Simulation summary

* CdZnSSe [Amm2, No. 38], on the lattice of PbZnSSe: rev-vdW-DF2 mean distance to the nearest neighbour 2.668 Å, mean distance from the Cd site to its 6 nearest neighbours 2.916 Å
* Al3PAs2 [I-4m2, No. 119], -2.25% uniaxial strain along [100]: GW (G0W0@PBE) calculated smallest direct gap 2.384 eV
* Sc2InAlO6 [P-6m2], on the lattice of Sc2GaAlO6: DFT (PBEsol) mean distance to the nearest neighbour 1.939 Å, mean distance from the In site to its 5 nearest neighbours 1.978 Å
* cotunnite-type CaH2 [Pnma, No. 62]: PBE0@PBE calculated band gap 4.9 eV